* AgPdO<sub>2</sub> (space group C2/m), (1 0 0)-oriented surface, d<sub>slab</sub> = 5.7 Å: DFT (r2SCAN) ionization potential 4.37 eV
* In<sub>4</sub>Se<sub>3</sub>S, As substituting for Se (AsSe) (site 3 of 3) in a sheet, substitution level 1/12: DFT (r2SCAN) (remark: doubtful) ionization potential 6.07 eV
* GaIn<sub>3</sub>Se<sub>4</sub>, 2D sheet: vdW-DF-cx (remark: doubtful) ionization potential 6.04 eV
* InSbTe<sub>2</sub> (space group R3m), (11-20)-oriented surface, d<sub>slab</sub> = 4.3 Å: WC ionization potential 4.63 eV
* CdCa<sub>2</sub>O<sub>3</sub>, film, in (001) orientation,, t<sub>film</sub> ≈ 10 Å, surface ∥ parent {110}_cubic, outermost Ca → Sr: hybrid DFT (HSE06) ionization potential 3.33 eV
* Hg<sub>3</sub>STe<sub>2</sub> (space group I-4m2), (1 0 0)-oriented surface, d<sub>slab</sub> = 8.9 Å: LAK ionization potential 5.13 eV
* PbSnSSe (space group P21/m), (010) surface, 8.4 Å film: TM ionization potential 4.74 eV
* KCl<sub>3</sub> (space group P-1), (0 0 1)-oriented surface, d<sub>slab</sub> = 15.2 Å: DFT-PBEsol ionization potential 7.09 eV
* Al<sub>2</sub>PAs (space group Pmn2<sub>1</sub>), (1 0 0)-oriented surface, d<sub>slab</sub> = 9.8 Å: PBEsol+D3(BJ) ionization potential 5.51 eV
* Sn<sub>6</sub>SSe<sub>5</sub> (space group C2/m), (0 1 0)-oriented surface, d<sub>slab</sub> = 12.6 Å: DFT (r2SCAN) ionization potential 4.61 eV
* BaLiP (space group P6<sub>3</sub>/mmc), (11-20)-oriented surface, d<sub>slab</sub> = 4.5 Å: hybrid DFT (HSE06) ionization potential 2.15 eV
* Zn<sub>4</sub>SSe<sub>2</sub>Te (space group R3m), (11-20)-oriented surface, d<sub>slab</sub> = 8.0 Å: r²SCAN+D3(BJ) ionization potential 5.78 eV
* Bi<sub>2</sub>Te<sub>2</sub>Se (space group P2<sub>1</sub>/m), (1 0 0)-oriented surface, d<sub>slab</sub> = 12.3 Å: hybrid DFT (HSE06) ionization potential 5.36 eV
* Ag<sub>2</sub>CaBa<sub>2</sub>S<sub>4</sub> (space group C2/m), (0 1 0)-oriented surface, d<sub>slab</sub> = 6.1 Å: SOGGA ionization potential 3.27 eV
* Zn<sub>4</sub>CdTe<sub>5</sub> (space group Cm), (0 1 0)-oriented surface, d<sub>slab</sub> = 8.7 Å: r²SCAN+D4 ionization potential 5.46 eV
* LiRbSe (space group P4/nmm), (1 0 0)-oriented surface, d<sub>slab</sub> = 20.5 Å: DFT-PBEsol ionization potential 3.98 eV
* CrSeI (space group P2<sub>1</sub>/m), 2D sheet, N = 2 layers: TM ionization potential 5.32 eV
* Zn<sub>3</sub>CdMgTe<sub>5</sub> (space group Cm), (0 1 0)-oriented surface, d<sub>slab</sub> = 6.6 Å: HISS+SOC ionization potential 5.92 eV
* FeNaO<sub>6</sub>I (space group P312), (11-20)-oriented surface, d<sub>slab</sub> = 7.5 Å: DFT-PBEsol ionization potential 6.89 eV
* Pb<sub>3</sub>S<sub>2</sub>Se (space group Immm), (1 0 0)-oriented surface, d<sub>slab</sub> = 4.2 Å: DFT (r2SCAN) ionization potential 4.97 eV
* CdBaOPo (space group P6<sub>3</sub>mc), (11-20)-oriented surface, d<sub>slab</sub> = 8.9 Å: DFT (r2SCAN) ionization potential 4.71 eV
* PtSn<sub>3</sub>S<sub>8</sub> (space group R-3m), 2D sheet, 1L: r²SCAN+D3(BJ) ionization potential 6.75 eV
* ZnCd<sub>2</sub>SeTe<sub>2</sub> (space group Cmc2<sub>1</sub>), (0 1 0)-oriented surface, d<sub>slab</sub> = 11.4 Å: DFT (r2SCAN) ionization potential 5.63 eV
* CdZn4S2Te3 (space group Cm), (010) surface, 4.2 Å film: optPBE-vdW ionization potential 5.79 eV